DFT results

Q: What does optB88-vdW give for the (010) surface of MoFeP in Pnma (5.5 Å film) (remark: doubtful: it includes the strain energy of another functional's geometry)?
A: The surface energy γ is 3.03 J/m².

Task: estimate the RPBE result for a (010)-oriented PdTeSe surface in C2/m (5.9 Å slab) (remark: doubtful: it includes the strain energy of another functional's geometry).
Answer: surface energy γ 0.37 J/m²

Task: estimate the PBEsol result for a (110)-oriented GeNiSi surface in F4̄3m (5.9 Å slab).
Answer: surface energy γ 1.23 J/m²

Task: estimate the r2SCAN result for a (001)-oriented CaBi₂ surface in Cmcm (11.3 Å slab).
Answer: surface energy γ 0.57 J/m²